Computed values

rev-vdW-DF2 predicts that CCHCHCHC on the (0001) surface of ruthenium precovered with 3.9 nitrogen atoms per nm² (supercell area of 1.02 nm²) (remark: the layer rearranges into a higher form than its reference, and a lower one may exist; the search may have missed a lower arrangement of the layer) has a nearest surface Ru distance from adsorbate C of 1.97 Å, a C–C bond distance in the adsorbate of 1.42 Å and an internal C-H bond length of the adsorbate of 1.09 Å.